Computed values

| crystal | case | functional | remark | activation energy of diffusion [eV] |
|---|---|---|---|---|
| excess chlorine atom in a-Ta₂N | in one cell, at the highest saddle of the easiest endless path, with nearby atoms Ta 2.34, Ta 2.38, Ta 2.46, Ta 2.48, Ta 2.57, N 2.68, Ta 2.77, Ta 2.89 Å away, without zero-point energy | DFT (r2SCAN) | not checked against measurements; a most stable site has a host atom moved to another place, and a lower one may have been missed; for H in metallic glasses such barriers are mostly above the measured ones; a learned potential made the glass | 3.86 |
| excess oxygen atom in a-TiSi | no ZPVE, mean of per-cell values | PBEsol on rescaled r²SCAN geometries | not checked against measurements; a site's energy may be too low, if the glass itself settled; a most stable site has a host atom moved to another place, and a lower one may have been missed; for H in metallic glasses such barriers are mostly above the measured ones; a learned potential made the glass | 1.97 |
| an extra Cl atom in amorphous Ta4N5 | mean over cells, without zero-point energy | DFT (r2SCAN) | not checked against measurements; a most stable site has a host atom moved to another place, and a lower one may have been missed; the glass itself settled at a site, which makes this unsure; an unconverged hop may be higher; leaves out a cell with no converged saddle; for H in metallic glasses such barriers are mostly above the measured ones; a learned potential made the glass | 3.63 |
| excess nitrogen atom in a-W₂N | single supercell, highest TS on the easiest percolation path, d(W) = 1.91, 1.92, 2.00 Å, w/o ZPE | RPBE on rescaled r²SCAN geometries | not checked against measurements; the glass itself settled at a site, which makes this unsure; the glass itself settled at a saddle, which makes this unsure; exchange with the host's own atoms wasn't searched, and may be easier; for H in metallic glasses such barriers are mostly above the measured ones; a learned potential made the glass | 3.09 |
| excess carbon atom in a-Ta₄N₅ | no ZPVE, mean of per-cell values | PBEsol on rescaled r²SCAN geometries | not checked against measurements; the glass itself settled at a site, which makes this unsure; for H in metallic glasses such barriers are mostly above the measured ones; a learned potential made the glass | 3.11 |
| excess oxygen atom in a-Ta₅₀Si₂₀N₃₀ | single supercell, highest TS on the easiest percolation path, d(Ta) = 2.02, 2.17, 2.27 Å, w/o ZPE | RPBE on rescaled r²SCAN geometries | not checked against measurements; the glass itself settled at a site, which makes this unsure; for H in metallic glasses such barriers are mostly above the measured ones; a learned potential made the glass | 1.67 |
| excess oxygen atom in a-Ir₄₅Ta₅₅ | no ZPVE, mean of per-cell values | DFT (r2SCAN) | not checked against measurements; a site's energy may be too low, if the glass itself settled; for H in metallic glasses such barriers are mostly above the measured ones; a learned potential made the glass | 2.21 |
| an extra Cl atom in amorphous Ti42Si8N50 | in one cell, at the highest saddle of the easiest endless path, with nearby atoms Si 2.16, Ti 2.23, Si 2.37, Ti 2.43, Ti 2.54 Å away, without zero-point energy | PBEsol on rescaled r²SCAN geometries | not checked against measurements; a site's energy may be too low, if the glass itself settled; a most stable site has a host atom moved to another place, and a lower one may have been missed; for H in metallic glasses such barriers are mostly above the measured ones; a learned potential made the glass | 3.90 |
| excess fluorine atom in a-WSi₂ | in one cell, at the highest saddle of the easiest endless path, with nearby atoms Si 1.70, W 2.15, Si 2.49 Å away, without zero-point energy | PBEsol on rescaled r²SCAN geometries | not checked against measurements; a most stable site has a host atom moved to another place, and a lower one may have been missed; an unconverged hop may be higher; for H in metallic glasses such barriers are mostly above the measured ones; a learned potential made the glass | 2.33 |
| excess nitrogen atom in a-TiSi | no ZPVE, mean of per-cell values | DFT (r2SCAN) | not checked against measurements; a site's energy may be too low, if the glass itself settled; for H in metallic glasses such barriers are mostly above the measured ones; a learned potential made the glass | 2.36 |
| excess oxygen atom in a-Ta₇₅Si₂₅ | single supercell, highest TS on the easiest percolation path, d(Ta) = 1.95, 2.00, 2.07 Å, w/o ZPE | PBEsol on rescaled r²SCAN geometries | not checked against measurements; the glass itself settled at a site, which makes this unsure; for H in metallic glasses such barriers are mostly above the measured ones; a learned potential made the glass | 1.96 |
| an extra N atom in amorphous Ta4N5 | in one cell, at the highest saddle of the easiest endless path, with nearby atoms Ta 1.87, Ta 1.93, Ta 2.06 Å away, without zero-point energy | RPBE on rescaled r²SCAN geometries | not checked against measurements; the glass itself settled at a site, which makes this unsure; a most stable site has a host atom moved to another place, and a lower one may have been missed; an unconverged hop may be higher; exchange with the host's own atoms wasn't searched, and may be easier; for H in metallic glasses such barriers are mostly above the measured ones; a learned potential made the glass | 3.35 |